At the r2SCAN+rVV10 level, Nd3AgSiS7 (30-31) [P63] (remark: perhaps lowered by a distortion) shows a surface formation energy of 0.89 J/m².